First-principles data

[MACE-MPA-0 (machine-learned potential)] Ag₂In₉Pb (#8), dopants close together: pair interaction energy E_int (negative values indicate attraction) = 0.021 eV
[HSE06] Zr₄Ti₇VMo₄ (#107), dopants close together (remark: doubtful: it includes the strain energy of another functional's geometry): pair interaction energy E_int (negative values indicate attraction) = 0.274 eV
[r2SCAN+SOC] Au8Cu7Mo (Fmmm), close pair (remark: doubtful: it includes the strain energy of another functional's geometry): pair interaction energy E_int (negative values indicate attraction) = -1.532 eV
[optB88-vdW] La₇Pt₂₈Al₁₉Sn₂ (#2), middle pair (remark: doubtful: it includes the strain energy of another functional's geometry): pair interaction energy E_int (negative values indicate attraction) = -0.080 eV
[LDA] Sb₁₂Se₂Te₂₁ (#1), two solute atoms far from each other (remark: doubtful: it includes the strain energy of another functional's geometry): pair interaction energy E_int (negative values indicate attraction) = -0.695 eV
[PET-OMAD-S (machine-learned potential)] WAu9Sn2 (R3), far pair: pair interaction energy E_int (negative values indicate attraction) = -0.543 eV
[PET-OMat-S (machine-learned potential)] Ga₉Al₁₆Pb₂P₁₈As₉ (#44), middle pair (remark: doubtful: the cell, or its vacuum, may be too small for this result): pair interaction energy E_int (negative values indicate attraction) = 0.141 eV
[r2SCAN] PdPt₁₁Te₆ (#1), dopants close together (remark: doubtful: the cells may differ in a second way, such as a distortion that only some of them made, so their differences needn't come from the stated change): pair interaction energy E_int (negative values indicate attraction) = 0.200 eV
[SevenNet-l3i5+D3(BJ) (machine-learned potential)] Cr₉Li₂Si₁₆ (#1), two solute atoms far from each other: pair interaction energy E_int (negative values indicate attraction) = 0.271 eV
[CHGNet 0.3.0 (machine-learned potential)] Ti₈Ta₂Al₄C₅Cl (#8), two solute atoms far from each other: pair interaction energy E_int (negative values indicate attraction) = -0.487 eV
[r2SCAN] K₈CaSe₉ (#1), dopants close together (remark: doubtful): pair interaction energy E_int (negative values indicate attraction) = 0.005 eV
[vdW-DF-C09] Sr₂In₄O₇N (#28), middle pair (remark: doubtful: it includes the strain energy of another functional's geometry): pair interaction energy E_int (negative values indicate attraction) = -0.029 eV